[HSEsol] NaSbSeTe, 2D slab, uniaxial ε = -2.4% along the shortest lattice translation: calculated band gap = 0.19 eV
[WC] tetragonal KLaTi₂O₆ (space group No. 123), (001)-plane biaxial strain: -2.4%: calculated band gap = 2.01 eV